Computed values

[r²SCAN+rVV10] Ge(111) covered by 1 ML Br (one per top Ge atom), etch step (*Ge)2GeBr2 + H2O(g) → (*Ge)GeBr2(OH) + *GeH (H2O breaking the Ge-Ge back bond; once the site has reacted with 1 Br2), simulation cell with a 1.25 nm² cross-section parallel to the surface (remark: an adsorbed atom starts beneath the surface; includes the strain of a crowded layer; other bonds change too; the saddle covers only a later part of the step): interatomic Ge-O distance in the activated complex (bond made by the reaction) = 1.85 Å, interatomic Ge-H distance in the activated complex (bond made by the reaction) = 1.86 Å, O-H separation at the saddle point (bond broken in the reaction) = 1.30 Å, Ge···Ge separation in the transition state, a bond that is broken = 4.78 Å, ν_imag of the transition state (lower bound) = 1201 cm-1